{"compound": "adsorbate reaction H₂* + O* ⟶ OH* + H* on the (10-11) surface of ruthenium", "method": "RPBE//rev-vdW-DF2", "activation barrier from the separately adsorbed reactants [eV]": 1.07}